Simulation summary

We ran r2SCAN+rVV10 on the reaction SiMe2(nOct)(NMe2) → C12H28NSi* + H* (by C-H scission; SiMe2(nOct)(NMe2) = (dimethylamino)dimethyl(octyl)silane) on bare Mo(110) (1.54 nm² cell) (remark: crowded by its periodic images) and found that its Bader charge of the reacting Mo atom at the transition state is 0.23 e, its Bader charge of the reacting C atom at the transition state is -1.02 e and its Bader charge of the reacting H atom at the transition state is -0.17 e.
We ran r2SCAN+rVV10 on the reaction MoO2Cl2 → MoOCl2* + O* (dissociative adsorption) on bare W(110) facet (1.13 nm² slab cell) (remark: a structure isn't fully relaxed; the saddle covers only a later part of the step) and found that its Bader charge of the reacting Mo atom at the transition state is 0.97 e and its Bader charge of the reacting O atom at the transition state is -1.17 e.
We ran r2SCAN+rVV10 on the reaction MoO2Br* + H2 → MoHOBr(OH)* on β-Si3N4(0001) with 6.0 OH and 6.0 NH per nm², carrying the product of O-H* + MoO2Br2 → O-MoO2Br* + HBr (lateral cell area: 1.50 nm²) (remark: the reference surface relaxed to a lower form; the slab has a lower form) and found that its Bader charge of the reacting Mo atom at the transition state is 2.51 e and its Bader charge of the reacting O atom at the transition state is -0.92 e.
We ran r2SCAN+rVV10 on the reaction O-H* + MoCl5 → O-MoCl4* + HCl at a full inhibitor layer of dichlorodimethylsilane (bound by SiMe2Cl2 + H* → SiC2H6Cl* + HCl; 2.8 per nm²) on amorphous SiO2 with 4.1 OH/nm² (lateral cell area: 1.45 nm²) (remark: one patch of a glass that a learned potential made; the slab has a lower form) and found that its Bader charge of the reacting Mo atom at the transition state is 2.23 e and its Bader charge of the reacting Cl atom at the transition state is -0.57 e.
When the ligand transfer O* + TiF4 → O-TiF3* + F*, which hands F to a top Mo atom (originally bonded to 6 O) on clean α-MoO3(010) (lateral cell area of 1.29 nm²) is calculated with r2SCAN+rVV10 (remark: the slab may be too thin), the Bader charge of the reacting Mo atom at the transition state is 2.90 e, the Bader charge of the reacting O atom at the transition state is -1.01 e, the Bader charge of the reacting Ti atom at the transition state is 2.40 e and the Bader charge of the reacting F atom at the transition state is -0.64 e.